compound; space group; theory; vacuum level offset ΔE_vac between the two sides of an isolated layer [eV]
Ba1 Bi1 Ge1 I1 Mg3; P-3m1; r²SCAN+rVV10; 0.00